Task: estimate the HSE06 result for a (010) slab of scandium zinc selenide (Sc₆ZnSe₅) (C2/m) (11.4 Å thick film).
Answer: density of states within about 0.2 eV of the Fermi energy 0.377 states/eV per atom